Simulation summary

Ti₃Si (#221) | PET-OMat-S (machine-learned potential) | volume: 16 Å^3/atom
Mg3ZnY2Si4 (Fmmm) | GGA-PBEsol | E_f: -0.4 eV per atom
TaNb₂C (#194) | GGA-PBEsol (remark: without LO-TO splitting) | ω_max(Γ): 650 cm-1
SrGeSO₆ (#149) | PBEsol+D3(BJ) | computed lowest direct bandgap: 3.939 eV